Calculated properties

compound  space group  system  theory  remark  result
NbMo3S6Se2  Pm  Sb substituting for Se (next to 1 Mo and 2 Nb), 1 in 4  r2SCAN+D3(BJ)  -  density of states within about 0.4 eV of the Fermi level 0.229 states/eV per atom
tetragonal Ti<sub>3</sub>Cu<sub>2</sub>Ga  #123  -  r2SCAN meta-GGA  -  density of states within about 0.4 eV of the Fermi level 0.978 states/eV per atom
Ba4AgZn  P4/mmm  -  HSE06 hybrid DFT  -  density of states within about 0.4 eV of the Fermi level 0.918 states/eV per atom; shear modulus (Hill average) 9.35 GPa; Young's modulus (Hill average) 22.99 GPa; elastic constant C11 31.41 GPa; elastic constant C12 6.55 GPa; elastic constant C13 6.46 GPa
Zr2O  P-31m  -  DFT-LDA  doubtful: the average over energy may be far from the value at the Fermi level itself, and can even change the other way  density of states within about 0.4 eV of the Fermi level 0.545 states/eV per atom